One impact of a neutral 25 eV Kr atom on Si(100)-2×1 fully covered by F-Si-Si-F dimers (θ<sub>i</sub> = 0°, b = 1.31 Å from Si at −2.5 Å and 0.63 Å from Si at −3.9 Å relative to the top, T<sub>slab</sub> = 0 K, depth positive below the host's top atom and negative above) was studied in r2SCAN molecular dynamics (remark: one trajectory, not a mean), where its gain in potential energy (at 54.2 fs) equals 2.62 eV, its gain in potential energy (at 63.8 fs) equals 5.65 eV, its gain in potential energy (at 76.8 fs) equals 10.27 eV, its gain in potential energy (at 105.2 fs) equals 14.54 eV, its gain in potential energy (at 258.2 fs) equals 17.23 eV and its gain in potential energy (at 468.2 fs) equals 13.38 eV.